DFT results

compound  space group  functional  result  measured
ordered Mg0.0625Hg0.5Cd0.4375O(120) surface  C2/m  r²SCAN  ionisation energy 5.40 eV  -
rock-salt PbTe  Fm-3m  r2SCAN+rVV10  theoretical density 8.10 g/cm³; ΔE vs. competing phases -283 meV atom⁻¹; cohesive energy 3.27 eV per atom  density 8.24 g/cm³ (rock-salt), cohesive energy 2.41 eV per atom (heats of formation)